Crystal, Space group, Theory, Remark, Result
CaB12H12, C2/c, r2SCAN + spin-orbit coupling, -, valence spin splitting 0.00 meV; valence spin splitting coefficient α 0.00 eV Å; conduction spin splitting 0.00 meV; conduction spin splitting coefficient α 0.00 eV Å
YCu6Ga4, P-6m2, r2SCAN, -, reflectance (450 nm) 53 %; reflectance (550 nm) 62 %; reflectance (633 nm) 65 %; reflectance (650 nm) 65 %
AmVO4, Fddd, r2SCAN, -, volume 14.2 Å³ per atom
Ag5PSe4Cl2, Amm2, r2SCAN, -, electron mass (along b) 0.17 m_e; electron mass (along a) 0.25 m_e; electron mass (along c) 0.26 m_e
Sc6ZnAs2, P-62m, r2SCAN, -, energy of formation -0.81 eV per atom
Cs3TiCl6, C2/c, r2SCAN+U+rVV10, -, electron mass (along c) 11 m_e; electron mass (along b) 20 m_e
CeGdCl3, "C2/m, No. 12", r2SCAN+U, -, "electrons per atom (filled shells, Gd 4f) 7.1; band centre from the valence band top (filled shells, Gd 4f) -6.32 eV; electrons per atom (filled shells, Cl 3p) 5.4; band centre from the valence band top (filled shells, Cl 3p) -5.73 eV"
Cs2CaSnF6, Fm-3m, r2SCAN, -, nearest neighbours (Ca–F) 2.25 Å; nearest neighbours (Sn–F) 2.38 Å; nearest neighbours (Cs–F) 3.27 Å
BaPt4Sn12, "Im-3, No. 204", r2SCAN, -, states at the Fermi level per eV per atom of its element (Ba 5d) 0.33; states at the Fermi level per eV per atom of its element (Pt 5d) 0.13; states at the Fermi level per eV per atom of its element (Sn 5s) 0.039; states at the Fermi level per eV per atom of its element (Sn 5p) 0.48
chalcopyrite-ordered Ga2SbAs, -, r2SCAN+rVV10, -, energy above hull 16 meV/atom; cohesive energy 3.29 eV/atom; density 5.51 g/cm³; formation energy with spin-orbit coupling -0.307 eV/atom
ErCuGe, "P6_3mc, No. 186", r2SCAN, -, states at the Fermi level per eV per atom of its element (Er 5d) 0.21; states at the Fermi level per eV per atom of its element (Cu 3d) 0.048; states at the Fermi level per eV per atom of its element (Ge 4s) 0.003; states at the Fermi level per eV per atom of its element (Ge 4p) 0.069
Cd2GeBr6, "P-31m, No. 162", r2SCAN+rVV10, -, hole mass (in the ab plane) 1.4 m_e; hole mass (along c) 0.85 m_e
KCuAl2Cl8, "R-3, No. 148", HSE06, -, calculated band gap 4.46 eV
CaMgPt2, Pmmm, r2SCAN, -, permittivity at 633 nm (ε1) -14; permittivity at 633 nm (ε2) 15
Mn2CoPd, "P4/mmm, No. 123", r2SCAN, -, volume 13.4 Å³ per atom
ScCo2Si4, "Pnma, No. 62", r2SCAN, -, resistivity times mean free path along worst axis 68.7 ×10⁻¹⁶ Ω m²
Yb3Cu6Sn5, "Immm, No. 71", r2SCAN, -, states at the Fermi level 0.66 per eV per atom
Pm5SmN6, "C2/m, No. 12", HSE06, 4f levels left out, calculated least direct gap 0.80 eV
C11H8IN3O2, "P-1, No. 2", r2SCAN+rVV10, -, field gradient Vzz (I) 115 ×10²¹ V/m²; field gradient's asymmetry (I) 0.04; quadrupole coupling size (I) 1915 MHz; highest NQR line (I) 574 MHz
Mg2TaCo5B2, "P4/mbm, No. 127", r2SCAN, -, largest spin moment within a sphere 0.61 μB; best other order less best altermagnet -0.3 meV per magnetic atom
KSr2SbCl8, "P2/m, No. 10", r2SCAN+rVV10, -, energy above hull 89 meV/atom; cohesive energy 3.65 eV/atom; density 2.75 g/cm³; formation energy with spin-orbit coupling -2.136 eV/atom
BaCu2Sn, "R-3m, No. 166", r2SCAN, -, wavelength (dip in reflectance) 390 nm; reflectance (dip in reflectance) 35 %
K3TcO2(CN)4, "P-1, No. 2", r2SCAN, -, mean Bader charge (K) 0.89 e; mean Bader charge (Tc) 2.05 e; mean Bader charge (C) 0.76 e; mean Bader charge (O) -0.93 e; mean Bader charge (N) -1.48 e
Ca5AgAl2, "I4/mcm, No. 140", r2SCAN, -, resistivity times mean free path along worst axis 28.8 ×10⁻¹⁶ Ω m²